binary-encounter-Bethe (BEB) theory on G0W0 levels//ωB97X-D3(BJ) run on gaseous Ga(O)Me, name: methyloxogallium (remark: not checked against measurements) finished: total ionization cross section at an incident electron energy of 70 eV = 8.06 Å², total ionization cross section at an incident electron energy of 100 eV = 8.02 Å², total ionization cross section at an incident electron energy of 200 eV = 6.74 Å², total ionization cross section at an incident electron energy of 500 eV = 4.28 Å², total ionization cross section at an incident electron energy of 1000 eV = 2.72 Å²
optB88-vdW on rev-vdW-DF2 geometries run on clean monoclinic WO3(001), ordered monolayer of the phosphonic acid C11H23O3P (R-PO(OH)2 → RPO3H* + H*, R = undec-10-enyl, H* on a surface anion), 3.69 molecules per nm², 2 per cell (remark: this kind of calculation missed its lab check; such changes were mostly too negative; protons moved, so the layer isn't quite the equation's product) finished: work function change upon coating (vacuum level shift, no band bending) = -1.77 eV
HISS run on interstitial H near the interface of SiO2 on the polar faces of Al0.25Ga0.75N, 0.0 Å into the amorphous SiO2 from interface 2, the N face, (000-1), of Al0.25Ga0.75N against SiO2, bonded to 1 O at charge +1, bonded to 1 N at charge -1 (remark: one site in one model; a metastable level in HSE06; the H stays a proton, with its electrons on the stack's own atoms; its depth differs with its charge; the same calculation in HSE06 missed its lab check) finished: (+1/0) charge transition level above the VBM of Al0.25Ga0.75N = 3.58 eV
r2SCAN+rVV10 run on Al_1 on Re(0001) finished: d(ad–Re), shortest, most stable site = 2.55 Å, adatom height at the lowest-energy site, relative to the outermost atom of the clean surface = 1.98 Å, adatom local spin magnetic moment, magnitude, by Hirshfeld analysis at the energetically most favorable site = 0.00 μB, relative energy of the hcp site with respect to the fcc site = 0.231 eV
HSE run on Si-I, pair made of an interstitial Cr atom and substitutional Au, charge +1, spin 1, about C3v symmetry, nucleus: Si with 4 Si at 2.35 to 2.36 Å, 8.21 Å from the atom with the most spin, mean of 3 alike (remark: may be spin-contaminated; the isotropic part lacks core polarization) finished: Fermi-contact hyperfine coupling a for silicon-29 = 6.83 MHz, ²⁹Si anisotropic HFCC A_aniso (A∥ = A_iso + 2A_aniso) = 2.33 MHz
r²SCAN run on h-BN (No. 194), pair made of an interstitial H atom and N-site O, at the measured lattice, charge +1, Cs symmetry, atom: the defect's H, with 1 B as neighbours finished: Einstein wavenumber ν̃_E in the stiffest direction with the remaining atoms held fixed = 1603 cm-1, Einstein wavenumber along the intermediate principal axis (all other atoms fixed) = 913 cm-1, lowest principal Einstein frequency of the atom with the rest of the lattice held fixed = 792 cm-1
HSE run on film of HfO2 on SiO2-covered Si(110), Hf atom (bonded to 5 O at 1.87 to 2.10 Å; 3.6 Å from the defect's centre; 4.0 Å into the amorphous HfO2 from the SiO2/HfO2 interface nearest the channel's lower face) at interstitial H (charge +1; 2.4 Å into the amorphous HfO2 from the SiO2/HfO2 interface nearest the channel's lower face) in a stack (remark: one small model of the interface) finished: ground-state Hf partial charge from intrinsic atomic orbitals = 1.52 e
HSE06 on r2SCAN geometries run on non-crystalline In–Ga–Zn oxide with [In]:[Ga]:[Zn] = 1:3:6, O atom (bonded to 3 Zn at 1.87 to 1.92 Å), defect-free, quenched sample 7 (remark: such values missed their lab check; a learned potential made the glass; the sign means little, as η is near 1) finished: ¹⁷O QCC (C_Q) = -2.16 MHz
rev-vdW-DF2 run on Co(CO)3 on CoSi2(111) with Si termination and an N precoverage of 5.4 per nm², 1.12 nm² cell (remark: the surface itself rearranges; the layer has a lower arrangement that the search missed; may include a further rebuilding of the surface; the layer is metastable) finished: net QTAIM charge on the adsorbate = -0.21 e, adsorption-induced work function change = 0.05 eV, upper end of the adsorbate's harmonic vibrational spectrum = 2046 cm-1
r²SCAN run on non-crystalline In–Ga–Zn oxide with [In]:[Ga]:[Zn] = 2:3:1, In atom (bonded to 6 O; 3.93 Å from the defect) at an O vacancy holding one H (charge -1; as H on metal; the missing O was bonded to 2 In, 1 Ga and 1 Zn; nearest metals In at 1.7 Å, Zn at 2.2 Å, Ga at 2.3 Å, In at 3.1 Å and Ga at 3.4 Å) (remark: not checked against measurements; a learned potential made the glass; it may ionize in a larger cell; metals trap two of the electrons, and in HSE06 such forms are almost never as stable as charge +1; without the cell's charged background, about 0.2 eV higher per unit of positive charge; with the core hole its sign may differ) finished: In 1s BE shift (initial state only) vs. mean In BE of the defect-free film = 0.25 eV, initial-state chemical shift of the In 1s XPS binding energy from the same atom's defect-free value = 0.24 eV
harmonic transition-state theory on r2SCAN+rVV10//rev-vdW-DF2 run on the reaction Ru(acac)2* + H* → Ru(acac)* + Hacac* on Al/Ru-terminated RuAl(110), Hacac: acetylacetone (enol), acac: acetylacetonate (remark: the same calculation in rev-vdW-DF2 missed its lab check on barriers; the saddle is only one stage's, and another may be higher; DFT didn't follow the whole path; the slab's lower magnetic state isn't used) finished: log10(k_f/s⁻¹) at 200 °C, per site at unit coverages = -13.7, log10(k_f/s⁻¹) at 300 °C, per site at unit coverages = -9.0, log10(k_f/s⁻¹) at 400 °C, per site at unit coverages = -5.7, 300 °C reverse rate constant per site at unit coverages, log10(k/s⁻¹) = -1.2
PBEsol on HSE06 geometries run on w-AlN, pair made of a N-site vacancy and Al-site B, charge +2, spin 1/2, about Cs symmetry, nucleus: Al with 3 N at 1.82 to 1.83 Å, 3.45 Å from the atom with the most spin finished: quadrupole coupling constant C_Q(²⁷Al) = 26.5 MHz, Voronoi atomic spin population ρ = 0.134 electrons
PBEsol + non-self-consistent spin-orbit coupling on rescaled r2SCAN geometries run on Mo2N (No. 141), free-standing (101) nanofilm (thickness 1.12 nm), 18 atomic layers, both faces Mo-terminated and cut 0.94 Å above the next Mo/N layer, 300 K, current along [1-1-1] (remark: not checked against measurements) finished: Sharvin conductance per unit width = 5.89 G₀/nm, area-specific ballistic conductance G_bal/A = 0.408 ×10¹⁵ S/m², ballistic conductance per area normalized to the bulk value = 0.449, CRTA conductivity divided by the bulk value at identical τ = 0.210
r²SCAN run on cubic InP (No. 216), pair made of P-site O and In-site Be, charge 0 finished: average net Bader charge of 3 phosphorus atoms at a distance of 3.0 Å from the defect centre = -1.15 e, average net Bader charge of 3 indium atoms at a distance of 3.1 Å from the defect centre = 1.02 e, average net Bader charge of 2 phosphorus atoms at a distance of 4.2 Å from the defect centre = -0.83 e, average net Bader charge of 3 indium atoms at a distance of 5.2 Å from the defect centre = 0.82 e, average net Bader charge of 3 phosphorus atoms at a distance of 5.3 Å from the defect centre = -0.83 e, average net Bader charge of 2 phosphorus atoms at a distance of 6.0 Å from the defect centre = -0.83 e
r2SCAN with half a core hole run on InGaZnO4 (amorphous, low density, 5.53 g/cm³), O atom (neighbours Zn at 1.89 Å (which has 4 O), In at 2.06 Å (6 O), In at 2.11 Å (6 O)), defect-free, quenched sample 8, 1 eV broadening, energy scale calibrated to ZnO's measured peak (remark: not checked against measurements; a learned potential made the glass) finished: O K-edge absorption intensity at the top of peak 1 of 2 (as a cross section) = 1.10 Mb, σ_abs at O K-edge peak 2 of 2 = 1.05 Mb
r²SCAN run on c-In2O3, In-site Au, S6-symmetric In site, neutral finished: shortest Au–O distance around Au (×4) = 2.05 Å, spring constant along the Au–O axis for each of the 4 nearest O atoms = 10.4 eV/Å², distance from Au to each of its 5th through 6th closest O neighbors = 2.61 Å, Au–O stretching force constant for the 5th to 6th nearest O atoms = 1.1 eV/Å²
RPBE//rev-vdW-DF2 run on the reaction Ru(EtCp)(dmpd)* → Ru(dmpd)* + (EtCp)* on Ru(0001) precovered with 1.3 dmpd per nm², 1.59 nm² cell, dmpd: 2,4-dimethylpentadienyl (remark: the path may rise further; a lower path may have been missed; only an estimate, as no saddle converged; the reactant is unbound in this method, so this means little) finished: transition-state energy relative to the adsorbed reactant = 3.06 eV
r2SCAN+rVV10 on rescaled r2SCAN geometries run on NbSi2 (No. 180) finished: formation energy = -0.56 eV/atom [measured: formation enthalpy = -32.1 kcal/mol (298 K)]
PBEsol on r2SCAN geometries run on TiSi (No. 62), Ti-site Be (remark: not checked against measurements) finished: Be impurity formation energy, referenced to bulk Be and bulk Ti = 3.37 eV
B2GP-PLYP-D3(BJ)//ωB97X-D3(BJ) run on gas-phase dissociative electron attachment e⁻ + Se(NH2)(OtBu) → Se(NH2) + OtBu⁻ (remark: not checked against measurements) finished: thermodynamic energy threshold E_thr at 0 K = 0.48 eV
harmonic transition-state theory on optB88-vdW//rev-vdW-DF2 run on surface step MoF5* + SiI3* → MoF4* + SiFI3* on the silicon-terminated (110) face of Mo5Si3 (remark: the same calculation in rev-vdW-DF2 missed its lab check on barriers; a lower minimum than the products' lies just after the saddle) finished: 300 °C reverse rate constant per site at unit coverages, log10(k/s⁻¹) = 12.6
r2SCAN+rVV10 run on As substitutional at the Se site of freestanding single-layer 1T-SnSe2 (remark: not checked against measurements) finished: formation energy in the 0 charge state from solid As and solid Se = 1.93 eV
HSE run on N on O's site near the interface of amorphous SiO2 on amorphous InGaZnO4 (model 2), 1.5 Å into the amorphous InGaZnO4 from interface 1 (remark: one site in one model; the glass itself may hold the carrier; the defect moves or rebonds away from this site; an unsure charge correction; this method missed its lab check) finished: thermodynamic transition level ε(+4/0) relative to the valence band maximum of amorphous InGaZnO4 = 1.94 eV
r²SCAN run on CuAl2 (No. 140), free-standing (100) nanofilm (thickness 0.8 nm), 8 atomic layers, both faces Al-terminated and cut 1.09 Å above the next Al layer, with 3.5 O atoms/nm² adsorbed in an ordered layer on the top face (remark: partly reconstructed from the ideal cut) finished: vertical distance of oxygen above the slab's uppermost atom = 0.57 Å, shortest O–Al adsorbate–substrate distance = 1.81 Å